Calculated properties

compound  space group  system  functional  remark  result
Hf5S3Se6Te  P3m1, No. 156  -  r²SCAN+rVV10  -  density of states within about 0.4 eV of the Fermi energy 0.153 states/eV per atom
ZrTeFI  R3m  R3m order with 55% unlike pairs  r²SCAN+D3(BJ)  -  ΔEf -1.94 eV/atom
MgHg3SeTe3  R3m, No. 160  -  LDA  -  volume 31.8 A^3/atom
C10H14FeN4O12  P-1, No. 2  at 8 GPa  B1WC  -  maximum site-projected spin moment 3.698 Bohr magnetons
Mg4Zn3CdSe8  C2, No. 5  -  TM  -  electron effective mass 0.17 m₀
C6H3I2NSe3  P-1, No. 2  -  r²SCAN+D3(BJ)  -  a 7.290 Å; unit-cell parameter b 8.120 Å; length of lattice vector c 9.957 Å; mass density 3.529 g/cm^3; mean nearest-neighbour (NN) spacing 1.484 Å; shortest bond length from I to its first coordination sphere 2.106 Å
AgGaSO  Pc, No. 7  P1 order with 50% unlike pairs  r²SCAN+D4  -  optical absorption threshold at 10 per micron 2.545 eV; reflectivity R(λ = 589 nm) 19.54 %; refractive index at a wavelength of 589 nm 2.570; refractive index at a wavelength of 193 nm 2.273; imaginary part of the refractive index at 193 nm 1.241
Ag3BiSe4  Pmm2, No. 25  -  HSE  doubtful: it includes the strain energy of another functional's geometry  E − E(I-42m ordering) 77.81 meV per atom
LiCd2GaSe4  I-4, No. 82  -  r²SCAN  -  volume 25.8 A^3/atom
ordered Cd0.375Hg0.625Te  R3m, No. 160  -  PET-MAD-S 1.6 (machine-learned potential)  -  ΔEf -0.35 eV/atom
Mn2CrTe6  C2/m  on the lattice of V2CrTe6  r²SCAN+rVV10  -  net magnetization 0.96 μB per atom
PdSnSe4  C2/m, No. 12  started as C2/m  r²SCAN+rVV10  -  shortest Pd nearest-neighbor distance 2.528 Å
HfSn4S8Se2  C2/m, No. 12  -1.5% biaxial strain in the (001) plane  r²SCAN+D3(BJ)  -  volume 23.3 A^3/atom
C10H16O5  P1  at 0.5 GPa  HSE06+D3(BJ)  -  calculated minimum direct band gap 7.331 eV
C4H7BrINSe2  Cc, No. 9  -  HSE  -  calculated electronic band gap 3.40 eV
Rb2CrCl2Br2  I4/mmm, No. 139  spins ferromagnetic  AM05  -  net magnetization 0.57 μB per atom
Hf2MoMn3  R-3m, No. 166  -  optB86b-vdW  -  density of states within about 0.2 eV of the Fermi energy 0.894 states/eV per atom; spin polarisation in the vicinity of the Fermi level 29.64 %; maximum site-projected spin moment 1.095 Bohr magnetons
infinite-layer GdNiO2  -  -  HSE  -  bulk elastic modulus 163 GPa
HfNi2Si2  I4/mmm, No. 139  +0.5% uniaxial strain along [110]  PET-OMAD-S (machine-learned potential)  -  strain energy per atom 0.149 meV per atom; uniaxial normal stress (compression negative) 0.705 GPa
Ag2CuF4  Cmce  +0.5% biaxial strain in the (001) plane  GGA-PBEsol  -  volume 15.1 A^3/atom
MnOs6Ga6  Immm, No. 71  -  r²SCAN  -  volume 15.8 A^3/atom
Ga2Al4P3Sb3  P-4m2, No. 115  P-4m2 order with 22% unlike pairs  GGA-PBEsol  -  volume 24.4 A^3/atom
B8P6SbAs  Amm2, No. 38  -3.6% uniaxial strain along [001]  HSE  -  a 6.609 Å; unit-cell parameter b 6.608 Å; length of lattice vector c 8.929 Å; mass density 3.994 g/cm^3; mean nearest-neighbour (NN) spacing 1.959 Å; shortest bond length from Sb to its first coordination sphere 2.168 Å
MnCuZn6  P4/mmm  -  r²SCAN  -  density of states within about 0.2 eV of the Fermi energy 0.252 states/eV per atom; spin polarisation in the vicinity of the Fermi level -25.80 %; maximum site-projected spin moment 3.703 Bohr magnetons
ordered Hf0.5Zr0.5Mg2  Immm, No. 71  -  MACE-MPA-0 (machine-learned potential)  -  ΔEf 0.14 eV/atom
C2H6N10O2  P-1  at 4 GPa  r²SCAN+D3(BJ)  without LO-TO splitting  maximum zone-center phonon frequency (no LO-TO splitting) 3133 cm-1
AuTlBr4  C2/m, No. 12  -  rev-vdW-DF2  -  volume 32.8 A^3/atom
In2GaS  Cmcm, No. 63  -3% biaxial strain in the (010) plane, other dimensions held  PET-OMAD-S (machine-learned potential)  -  strain energy per atom 15.21 meV per atom; mean in-plane normal stress in the tension-positive convention -3.981 GPa
AgCa2AlTe4  I-42m, No. 121  -  GGA-PBEsol  -  single-crystal elastic constant C11 36.56 GPa; single-crystal elastic constant C12 32.73 GPa; single-crystal elastic constant C13 32.32 GPa; single-crystal elastic constant C33 51.45 GPa; single-crystal elastic constant C44 -4.58 GPa
Mg2MnSe3  Imm2, No. 44  spins parallel  LDA  -  maximum site-projected spin moment 4.098 Bohr magnetons
Y2Ni3ZnGe4  P-4m2, No. 115  at 4 GPa  HSE  -  calculated electronic band gap 0.00 eV
ordered GaTe0.25Se0.75  P63mc, No. 186  +0.5% uniaxial strain along [1-100]  LDA  -  calculated electronic band gap 0.34 eV